formula & symmetry & theory & remark & formation energy from the elements [eV/atom] \\
\hline
tetragonal Sn2ZnO3 & P4/nmm, no. 129 & SevenNet-l3i5 (machine-learned potential) & doubtful: it includes the strain energy of another functional's geometry & -1.21 \\
tetragonal SnZnO2 & P4mm, no. 99 & PBE+D3(BJ) & - & -1.15 \\
rhombohedral Ta3Nb3Sn2 & R32, no. 155 & MACE-MPA-0 (machine-learned potential) & - & -0.13 \\
tetragonal MgCdGe2O4 & P4mm, no. 99 & r2SCAN+rVV10 & - & -1.42 \\